First-principles data

Formula	Case	Method	Remark	E_B(Cu 2p3/2) (E_F = 0, calibrated to one experimental line) [eV]	ΔBE(Cu 2p3/2) vs. the substrate peak [eV]
bare Cu(111)	surface Cu atom (bonded to H and 9 Cu, and to Si of the adsorbate; 0.1 Å above the adsorbate-free surface's top heavy atom; one of 2 alike) beside intact adsorbed SiH2Me2, coverage 1.14 per nm²	RPBE ΔSCF on r²SCAN+rVV10 geometries	its lab check passed, but had no case like this	933.33	0.52